Computed values

## Ge3Si (P-4m2), -3% biaxial strain in the (001) plane
GFN1-xTB (tight binding) results
mean atomic volume: 23.0 Å³/atom